Computed values

With GGA-PBEsol, we obtain for Zr$_{2}$CrZn intermetallic (P4/mmm, No. 123) a lowest optical-branch frequency at the BZ center (negative for an imaginary mode) of 114.7 cm^-1.

With PET-OMat-S (machine-learned potential), we obtain for Fe7Si (I4/mmm) a lowest optical-branch frequency at the BZ center (negative for an imaginary mode) of 168.6 cm^-1.

With MACE-MPA-0 (machine-learned potential), we obtain for BaLa$_{2}$Co intermetallic (P$\bar{3}$m1, No. 164) a lowest optical-branch frequency at the BZ center (negative for an imaginary mode) of 16.34 cm^-1.

Calculations on Pd$_{3}$AgZn intermetallic (C2/m, No. 12) with GGA-PBEsol yield a lowest optical-branch frequency at the BZ center (negative for an imaginary mode) of 69.59 cm^-1.

With rVV10, we obtain for indium aluminum selenide (InAlSe$_{3}$) (R3m, No. 160) a lowest optical-branch frequency at the BZ center (negative for an imaginary mode) of 33.36 cm^-1.

With SevenNet-l3i5 (machine-learned potential), we obtain for SrCa$_{3}$Cu$_{4}$ intermetallic (P3m1, No. 156) a lowest optical-branch frequency at the BZ center (negative for an imaginary mode) of 23.80 cm^-1.

Calculations on K$_{2}$TeBr$_{4}$I$_{2}$ (C2/m, No. 12) with MACE-MPA-0 (machine-learned potential) yield a lowest optical-branch frequency at the BZ center (negative for an imaginary mode) of 20.60 cm^-1.

Calculations on CdHg$_{2}$S$_{2}$Se (Cmc2$_{1}$, No. 36) with PET-MAD-S 1.6 (machine-learned potential) yield a lowest optical-branch frequency at the BZ center (negative for an imaginary mode) of 23.30 cm^-1.

With PET-OMat-S (machine-learned potential), we obtain for Ta2WB2 (P4/mbm) a lowest optical-branch frequency at the BZ center (negative for an imaginary mode) of 136.2 cm^-1.

Calculations on Ca8Mg2Rh (C2/m) with PET-MAD-S 1.6 (machine-learned potential) yield a lowest optical-branch frequency at the BZ center (negative for an imaginary mode) of 35.77 cm^-1.

With PET-OMat-S (machine-learned potential), we obtain for BaNi$_{2}$Ga$_{2}$ intermetallic (I4/mmm, No. 139) a lowest optical-branch frequency at the BZ center (negative for an imaginary mode) of 102.3 cm^-1.

With r²SCAN, we obtain for niobium vanadium carbide (NbV$_{2}$C$_{2}$) (R$\bar{3}$m, No. 166) a lowest optical-branch frequency at the BZ center (negative for an imaginary mode) of 161.7 cm^-1.

Calculations on hafnium titanium platinum selenide (HfTiPt$_{2}$Se$_{8}$) (C2, No. 5) with rVV10 yield a lowest optical-branch frequency at the BZ center (negative for an imaginary mode) of 20.59 cm^-1.

With GGA-PBEsol, we obtain for Hf3MoRu2 (P4/mmm) a lowest optical-branch frequency at the BZ center (negative for an imaginary mode) of 75.79 cm^-1.

With GGA-PBEsol, we obtain for NbW$_{2}$Mo$_{3}$ intermetallic (Cmmm, No. 65) a lowest optical-branch frequency at the BZ center (negative for an imaginary mode) of 148.0 cm^-1.

With PET-OMAD-S (machine-learned potential), we obtain for Sc$_{2}$TeSe (R$\bar{3}$m, No. 166) a lowest optical-branch frequency at the BZ center (negative for an imaginary mode) of 128.5 cm^-1.

With PET-OMat-S (machine-learned potential), we obtain for Y2RhNiAl (Imm2) a lowest optical-branch frequency at the BZ center (negative for an imaginary mode) of 105.7 cm^-1.

Calculations on Sc$_{4}$IrCu$_{2}$Al intermetallic (R$\bar{3}$m, No. 166) with GGA-PBEsol yield a lowest optical-branch frequency at the BZ center (negative for an imaginary mode) of 72.90 cm^-1.

Calculations on BaIrNiCu intermetallic (R3m, No. 160) with MACE-MPA-0 (machine-learned potential) yield a lowest optical-branch frequency at the BZ center (negative for an imaginary mode) of 43.59 cm^-1.

Calculations on MgZn3Se3Te (P3m1) with GGA-PBEsol yield a lowest optical-branch frequency at the BZ center (negative for an imaginary mode) of 37.41 cm^-1.

With PET-MAD-S 1.6 (machine-learned potential), we obtain for Mg$_{2}$GaAl$_{2}$ intermetallic (P2/m, No. 10) (remark: doubtful) a lowest optical-branch frequency at the BZ center (negative for an imaginary mode) of 58.41 cm^-1.

With GGA-PBEsol, we obtain for HfCoAl$_{2}$ intermetallic (Cmcm, No. 63) a lowest optical-branch frequency at the BZ center (negative for an imaginary mode) of 101.5 cm^-1.

With PET-MAD-S 1.6 (machine-learned potential), we obtain for TiMoN (P4/nmm) a lowest optical-branch frequency at the BZ center (negative for an imaginary mode) of 151.1 cm^-1.

With SevenNet-l3i5 (machine-learned potential), we obtain for hafnium gold tin nitride (Hf$_{4}$AuSnN$_{2}$) (P$\bar{6}$m2, No. 187) a lowest optical-branch frequency at the BZ center (negative for an imaginary mode) of 40.68 cm^-1.

Calculations on Mg$_{2}$LaZn$_{2}$ intermetallic (I4/mmm, No. 139) with PET-OMat-S (machine-learned potential) yield a lowest optical-branch frequency at the BZ center (negative for an imaginary mode) of 88.93 cm^-1.

Calculations on FeCo$_{4}$ intermetallic (P$\bar{3}$m1, No. 164) with r²SCAN yield a lowest optical-branch frequency at the BZ center (negative for an imaginary mode) of -51.25 cm^-1.

Calculations on ZrSnS$_{3}$Se (Cm, No. 8) with rVV10 yield a lowest optical-branch frequency at the BZ center (negative for an imaginary mode) of 38.93 cm^-1.

With bond-order (force field), we obtain for Cd$_{5}$Se$_{4}$Te (I$\bar{4}$, No. 82) a lowest optical-branch frequency at the BZ center (negative for an imaginary mode) of 66.38 cm^-1.

With GGA-PBEsol, we obtain for hafnium cobalt nitride (Hf$_{2}$CoN$_{2}$) (I4/mmm, No. 139) a lowest optical-branch frequency at the BZ center (negative for an imaginary mode) of 128.0 cm^-1.

With GGA-PBEsol, we obtain for Hf$_{4}$InC$_{2}$Sb (P$\bar{6}$m2, No. 187) a lowest optical-branch frequency at the BZ center (negative for an imaginary mode) of 52.41 cm^-1.

Calculations on lithium iridium oxide (Li$_{4}$IrO$_{4}$) (I4/m, No. 87) with GGA-PBEsol (remark: not the ground state) yield a lowest optical-branch frequency at the BZ center (negative for an imaginary mode) of 176.8 cm^-1.

Calculations on yttrium hafnium cobalt arsenide (YHfCoAs$_{2}$) (P6$_{3}$mc, No. 186) with PET-OMat-S+D3(BJ) (machine-learned potential) yield a lowest optical-branch frequency at the BZ center (negative for an imaginary mode) of 63.21 cm^-1.